DFT results

At the PBEsol level, CdP<sub>2</sub> [Pna2<sub>1</sub>, orthorhombic] (-0.5% uniaxial strain along [010]) shows a static dielectric constant of 11.6.

At the r2SCAN level, SnZr<sub>3</sub>O<sub>8</sub> [I-42m, tetragonal] shows a static dielectric constant of 66.0.

According to PBEsol, BaHN [Cmcm, orthorhombic] has a static dielectric constant of 18.7.

At the r2SCAN level, SnSc<sub>2</sub>SiO<sub>7</sub> [Cm, monoclinic] (on the lattice of Sc2SnGeO7) shows a static dielectric constant of 11.3.

At the r2SCAN level, TlRbSe [R3m, rhombohedral] (on the lattice of RbTlS) shows a static dielectric constant of 9.0.

At the PBEsol level, HgCdC<sub>4</sub>N<sub>4</sub>Se<sub>3</sub>S [P1, triclinic] shows a static dielectric constant of 5.7.

At the PBEsol level, Mg<sub>2</sub>C [Fm-3m, cubic] (+3% biaxial strain in the (001) plane, other dimensions held) (remark: doubtful) shows a static dielectric constant of 19.5.

At the r2SCAN level, GaGe<sub>3</sub>C<sub>3</sub>N [Pm, monoclinic] shows a static dielectric constant of 10.7.

At the PBEsol level, BaZnBO3F [P-6] (+2% biaxial strain in the (11-20) plane) shows a static dielectric constant of 12.4.

According to PBEsol, Y<sub>2</sub>S<sub>3</sub> [R-3, rhombohedral] has a static dielectric constant of 14.8.

According to r2SCAN, Ga2Al3P4As [Imm2] (+1.2% biaxial strain in the (010) plane) has a static dielectric constant of 10.6.

According to PBEsol, Ac2SeSBr2 [P-4m2] (+0.5% biaxial strain in the (001) plane) has a static dielectric constant of 13.2.

At the r2SCAN level, GeS<sub>2</sub> [Pna2<sub>1</sub>, orthorhombic] (on the lattice of SiS2) shows a static dielectric constant of 8.7.

According to PBEsol, Na2CdSTe [Cm] has a static dielectric constant of 11.9.

At the r2SCAN level, GaZn<sub>2</sub>AgS<sub>4</sub> [I-42m, tetragonal] shows a static dielectric constant of 8.8.

According to r2SCAN, Li<sub>3</sub>BrICl [Cc, monoclinic] (+0.75% biaxial strain in the (100) plane) has a static dielectric constant of 4.9.

According to PBEsol, LaGe2TaO8 [I-4m2] has a static dielectric constant of 16.9.

According to PBEsol, ZnMg<sub>4</sub>O<sub>5</sub> [R-3m, rhombohedral] has a static dielectric constant of 12.8.

At the PBEsol level, Al<sub>4</sub>As<sub>3</sub>Sb [Pmm2, orthorhombic] (remark: doubtful) shows a static dielectric constant of 12.2.

At the r2SCAN level, PdRb<sub>2</sub>AsP [P2<sub>1</sub>/m, monoclinic] (remark: doubtful) shows a static dielectric constant of 11.0.

At the r2SCAN level, Ca2CdSO6 [R-3] shows a static dielectric constant of 16.3.

According to LDA+U, ZnLiKTe<sub>2</sub> [P3m1, trigonal] (remark: doubtful) has a static dielectric constant of 9.7.

According to r2SCAN, BaYAgS2Se [Cmcm] has a static dielectric constant of 17.3.

At the r2SCAN level, KCsSe [R-3m, rhombohedral] shows a static dielectric constant of 6.2.

According to r2SCAN, wurtzite CdS [P6<sub>3</sub>mc, hexagonal] (-1% uniaxial strain along [0001]) has a static dielectric constant of 8.9. Measurements on unstrained CdS (hexagonal, P63mc) find a static permittivity of 8.9 (single crystal).

According to SG4, Li<sub>2</sub>RbCsSe<sub>2</sub> [P4mm, tetragonal] has a static dielectric constant of 8.9.

At the r2SCAN level, AlZn<sub>2</sub>AgSe<sub>4</sub> [I-42m, tetragonal] shows a static dielectric constant of 9.2.

According to PBEsol, AlKSiO<sub>4</sub> [I-4, tetragonal] (+1.2% biaxial strain in the (110) plane) has a static dielectric constant of 6.0.

At the PBEsol level, ScIn<sub>2</sub>YO<sub>6</sub> [P1, triclinic] (on the lattice of La2YScO6) shows a static dielectric constant of 30.3.

At the PBEsol level, NbCsO<sub>3</sub> [R3m, rhombohedral] shows a static dielectric constant of 13.4.

At the r2SCAN level, Ga2Se2Te [I41md] (+3% biaxial strain in the (100) plane) shows a static dielectric constant of 8.7.

According to PBEsol, Zn<sub>3</sub>Cd<sub>2</sub>S<sub>2</sub>Se<sub>3</sub> [Imm2, orthorhombic] (-1.5% uniaxial strain along [010]) (remark: doubtful) has a static dielectric constant of 10.4.